Computed values

Calculations on triclinic Al5InGa6O18 (space group No. 1) with LDA (remark: doubtful: it includes the strain energy of another functional's geometry) yield an E_mix (ref. InGaO3 and AlGaO3, both P61) of 8.383 meV atom⁻¹.